DFT results

r²SCAN predicts that sulfur at the Σ9 (114)[1-10] symmetric tilt grain boundary in bcc tungsten (interstitial site of lowest energy, 1 impurity atom per 0.85 nm²) (remark: this method missed its lab check) has a segregation energy relative to a substitutional site in bulk W (negative = favorable segregation) of -3.71 eV.